DFT results

1. a-Si3N4 surface bearing 4.3 NH2 groups and 4.3 NH groups per nm², reaction N-H* + MoCl5 → N-MoCl4* + HCl at a full inhibitor layer of 1,2-ethanedithiol (bound by ethanedithiol + NH2* → C2H5S2* + NH3; 3.4 per nm²), 1.16 nm² cell: r2SCAN+rVV10 (remark: one patch of a glass that a learned potential made; the reference layer relaxed to a lower form; the slab has a lower form) atoms-in-molecules (AIM) charge of the reacting N atom at the transition state -1.92 e, atoms-in-molecules (AIM) charge of the reacting H atom at the transition state 0.42 e, atoms-in-molecules (AIM) charge of the reacting Mo atom at the transition state 2.07 e, atoms-in-molecules (AIM) charge of the reacting Cl atom at the transition state -0.59 e